DFT results

At the DFT (PBEsol) level, neutral zinc on the arsenic site (ZnAs) (7-fold site) in SrCaZn2As3 in P-1 (28-atom cell, from the pure elements) shows a formation energy E_f of 2.26 eV.
At the DFT (r2SCAN) level, a neutral carbon vacancy defect (VC) (next to 3 C) in GeSiC3 in Cm (50-atom cell, from the pure elements) shows a formation energy E_f of 1.98 eV.